Simulation summary

* bimolecular gas-phase abstraction step CH3 + Nb(CH3)3Cl2 → CH3Cl + Nb(CH3)3Cl: transition-state theory with Eckart tunneling on ωB97M-V//ωB97X-D3(BJ) (remark: not checked against measurements) log10 of the reaction efficiency k/k_coll at 100 °C in the high-pressure limit -12.8, log10 of the reaction efficiency k/k_coll at 200 °C in the high-pressure limit -10.9, log10 of the reaction efficiency k/k_coll at 300 °C in the high-pressure limit -9.5, log10 of the reaction efficiency k/k_coll at 400 °C in the high-pressure limit -8.6